Computed values

formula & space group & theory & remark & direct absorption edge (α = 1 μm⁻¹) [eV] & theoretical absorption threshold measured from the band-gap energy [eV] & direct absorption edge (α = 10 μm⁻¹) [eV] & α_dir(589 nm) [per μm] & limiting efficiency of a 0.5-micrometre-thick solar cell based on the direct absorption spectrum [%] \\
\hline
ZnPSeS2 & C2/m, No. 12 & r2SCAN+rVV10 shifted to the HSE06 gap & - & 3.35 & 0.56 & 3.87 & 0.00 & 1.9 \\
Pb2P2S6 & P21/c & r2SCAN shifted to the HSE06 gap with spin–orbit coupling & - & 2.83 & 0.17 & 2.96 & 0.00 & 6.2 \\
potassium beryllium chromium oxide (KBeCrO3) & P21/m, No. 11 & r2SCAN+U shifted to the HSE06 gap & - & 4.94 & 0.07 & 5.30 & 0.00 & 0.0 \\
K2CdCl3F & Immm, No. 71 & r2SCAN+rVV10 shifted to the HSE06 gap & - & 5.60 & 0.53 & 6.31 & 0.00 & 0.0 \\
RbAl(SeO4)2 & P-3, No. 147 & r2SCAN shifted to the HSE06 gap & - & 6.45 & 0.59 & 6.89 & 0.00 & 0.0 \\
lithium protactinium bromide (LiPaBr6) & C2/m, No. 12 & r2SCAN+rVV10 shifted to the HSE06 gap & - & 3.49 & 0.18 & 3.68 & 0.00 & 1.2 \\
C16H14N8S2 & P21/c, No. 14 & r2SCAN+rVV10 shifted to the HSE06 gap & - & 4.52 & 0.06 & 4.72 & 0.00 & 0.0 \\
C10H10AgClN4O4S & P21212, No. 18 & r2SCAN+rVV10 shifted to the HSE06 gap & - & 4.04 & 0.05 & 4.26 & 0.00 & 0.0 \\
KAgSeCl6 & P312, No. 149 & r2SCAN+rVV10 shifted to the HSE06 gap & - & 3.20 & 0.02 & 3.40 & 0.00 & 2.7 \\
barium zinc oxysulfide & Cmcm, No. 63 & r2SCAN shifted to the HSE06 gap & - & 4.04 & 0.63 & 4.63 & 0.00 & 0.2 \\
C8H12N6O3 & P-1, No. 2 & r2SCAN+rVV10 shifted to the HSE06 gap & - & 4.37 & 0.07 & 4.44 & 0.00 & 0.0 \\
Li5NAt2 & Immm & r2SCAN shifted to the HSE06 gap & - & 2.94 & 0.18 & 3.81 & 0.00 & 4.9 \\
C16H10N4O5 & C2/c, No. 15 & r2SCAN+rVV10 shifted to the HSE06 gap & - & 3.63 & 0.22 & 3.73 & 0.00 & 0.8 \\
sodium scandium chloride (NaScCl4) & Pbcn, No. 60 & r2SCAN+rVV10 shifted to the HSE06 gap & - & 5.42 & 0.11 & 5.50 & 0.00 & 0.0 \\
C10H11NO3S & P-1, No. 2 & r2SCAN+rVV10 shifted to the HSE06 gap & - & 3.54 & 0.08 & 3.59 & 0.00 & 1.1 \\
LaNbO3(TeO3) & P-1 & r2SCAN shifted to the HSE06 gap & - & 4.92 & 0.08 & 5.32 & 0.00 & 0.0 \\
rubidium potassium strontium hydride (RbKSrH4) & I4mm, No. 107 & r2SCAN+rVV10 shifted to the HSE06 gap & - & 4.15 & 0.09 & 4.17 & 0.00 & 0.0 \\
KHfPS5 & C2/m & r2SCAN+rVV10 shifted to the HSE06 gap & - & 3.23 & 0.28 & 3.42 & 0.00 & 2.4 \\
CsCdScF6 & Imma & r2SCAN shifted to the HSE06 gap & - & 7.68 & 1.05 & 8.05 & 0.00 & 0.0 \\
lithium calcium titanium oxide (Li2CaTiO4) & I-42m, No. 121 & r2SCAN shifted to the HSE06 gap & - & 6.46 & 0.21 & 6.70 & 0.00 & 0.0 \\
BaZn(CO3)F2 & P63/m, No. 176 & r2SCAN shifted to the HSE06 gap & - & 7.75 & 0.60 & 8.71 & 0.00 & 0.0 \\
europium(II) iodide & P21/c, No. 14 & r2SCAN+rVV10 shifted to the HSE06 gap & - & 3.56 & 0.09 & 3.76 & 0.00 & 1.0 \\
Rb2PbZnCl6 & R-3 & r2SCAN shifted to the HSE06 gap with spin–orbit coupling & - & 4.20 & 0.68 & 4.20 & 0.00 & 0.0 \\
Ni5HfO4(BO3)2 & Pnma, No. 62 & r2SCAN+U shifted to the HSE06 gap & - & 4.94 & 0.38 & 5.35 & 0.00 & 0.0 \\
K2CeSi6O15 & C2/c, No. 15 & r2SCAN shifted to the HSE06 gap & - & 4.53 & 0.20 & 4.61 & 0.00 & 0.0 \\
C12H12NaO12Tb & C2221 & r2SCAN+rVV10 shifted to the HSE06 gap & 4f levels left out & 4.48 & 0.71 & 4.52 & 0.00 & 0.0 \\
C12H11FO4S & P-1 & r2SCAN+rVV10 shifted to the HSE06 gap & - & 4.57 & 0.07 & 4.65 & 0.00 & 0.0 \\
cobalt(III) phosphate & P21/c, No. 14 & r2SCAN+U shifted to the HSE06 gap & - & 3.01 & 0.01 & 3.36 & 0.00 & 4.4 \\
NH4F·NH3 & Pca21, No. 29 & r2SCAN+rVV10 shifted to the HSE06 gap & - & 6.73 & 0.19 & 8.16 & 0.00 & 0.0 \\
Y4Si2O7S3 & I41/amd, No. 141 & r2SCAN shifted to the HSE06 gap & - & 3.93 & 0.40 & 4.34 & 0.00 & 0.1 \\
Lu2GeO5 & Pnma, No. 62 & r2SCAN shifted to the HSE06 gap & - & 5.63 & 0.37 & 6.53 & 0.00 & 0.0 \\
SrNiF6 & R-3 & r2SCAN+U shifted to the HSE06 gap & - & 4.59 & 0.12 & 4.78 & 0.00 & 0.0 \\